DFT results

When B at the Σ5 (310)[001] symmetric tilt grain boundary in bcc W (interstitial, 3.15 solute atoms per nm²) is calculated with PBEsol + Landauer transport (remark: the same calculation in r2SCAN missed its lab check on pure metals' clean boundaries; the solute changed the boundary's structure; may not be converged), the added area-specific resistance vs. the undoped boundary is 0.31 fΩ m², the RA product is 1.34 fΩ m², the mean electron reflection probability is 56.0 % and the Landauer–Büttiker conductance per unit area is 0.4188 ×10¹⁵ S/m².